{"compound": "Ga4Co3Fe", "space_group": "#123", "method": "DFT-r2SCAN", "shear modulus [GPa]": 85, "elastic modulus (E) [GPa]": 216}
{"compound": "Er2NiCu", "space_group": "Amm2", "method": "DFT-r2SCAN", "bulk modulus K [GPa]": 82}
{"compound": "yttrium monoaluminate", "space_group": "#62", "method": "G₀W₀@r2SCAN", "computed electronic energy gap Eg in the G0W0 approximation [eV]": 8.37}
{"compound": "Sr4Ba3O7", "space_group": "#166", "method": "DFT-r2SCAN", "mass density [g cm⁻³]": 5.50, "energy above the convex hull of competing phases [meV per atom]": 22, "atomization energy per atom [eV/atom]": 5.23}
{"compound": "calcite-type aluminium orthoborate", "system": "neutral aluminum vacancy, Al-rich regime", "method": "DFT-r2SCAN", "E_form [eV]": 14.24}
{"compound": "BiSc2Te", "space_group": "#57", "system": "(210) surface", "method": "DFT-r2SCAN", "surface energy per unit area [J m-2]": 0.75}
{"compound": "CuAl2-type iron distannide", "method": "DFT-PBEsol", "mass density [g cm⁻³]": 8.95, "energy above the convex hull of competing phases [meV per atom]": -26, "density of states at the Fermi energy [per eV per atom]": 0.28}
{"compound": "HgMgSe2", "space_group": "#31", "method": "DFT-r2SCAN", "bulk modulus K [GPa]": 49}
{"compound": "MoIn3Al8Sb12", "space_group": "P1", "system": "(101) surface", "method": "r2SCAN+rVV10", "surface energy per unit area [J m-2]": 0.67}
{"compound": "Ni4Si", "space_group": "#87", "system": "(121) surface", "method": "the study of adsorption in BEEF-vdW (on RPBE's structures)", "BEEF-vdW ensemble uncertainty in the H adsorption energy [eV]": 0.08, "BEEF-vdW ensemble uncertainty in the S adsorption energy [eV]": 0.18, "spread of the difference between the H* and S* binding energies across the BEEF-vdW ensemble [eV]": 0.13}
{"compound": "scandium sesquioxide", "space_group": "#167", "system": "aluminum in an interstitial position", "method": "the study of a defect (r2SCAN, against HSE06's band edges, with one trapped carrier's self-interaction removed)", "defect formation energy at mid-gap under the most favorable growth conditions [eV]": -1.20, "ΔEf of the interstitial (EF at mid-gap, μ of the pure element) [eV]": -1.43}
{"compound": "SnAc3Se2", "space_group": "#15", "method": "HSE06 with spin-orbit coupling", "computed band gap [eV]": 0.00}